DFT results

InS3Si (No. 12) / MACE-MPA-0+D3(BJ) (machine-learned potential) / B0: 38 GPa
Ti2Sn (P63/mmc), +3% biaxial strain in the (0001) plane / PET-OMat-S (machine-learned potential) / strain energy: 27.10 meV per atom / average in-plane normal stress (+ tensile, − compressive): 7.314 GPa